{"formula": "tetragonal RuAsO4", "sg": "I4_1md, #109", "xc": "r2SCAN meta-GGA", "interband part of Im ε(ω) at a photon energy of 0.5 eV": 1.6, "interband part of Im ε(ω) at a photon energy of 0.75 eV": 4.6, "interband part of Im ε(ω) at a photon energy of 1 eV": 6.2, "interband part of Im ε(ω) at a photon energy of 1.25 eV": 5.7, "interband part of Im ε(ω) at a photon energy of 1.5 eV": 15, "interband part of Im ε(ω) at a photon energy of 2 eV": 6.5}